DFT results

Compound  Symmetry  System  Functional  Polarization contrast ratio of the wire grid at a wavelength of 365 nm [dB]  Optical transmittance of the wire grid at a wavelength of 365 nm [%]
Au1 Si3 Sr3  C2/m, #12  gap: HSE06, wavelength: 365, period: 100, width: 30, height: 150  Meep, on r2SCAN  24.0  65
Al1 Os2 Ti1  P4/mmm, #123  -  Meep, on r2SCAN  49.0  58
Ir4 Mg1 Sc3  Im-3m, #229  -  Meep, on r2SCAN  20.1  68
Ag1 Ir3 Rh2 Sb4 Se6 Te2  P-3, #147  gap: HSE06, wavelength: 365, period: 100, width: 30, height: 150  Meep, on r2SCAN+rVV10  43.7  61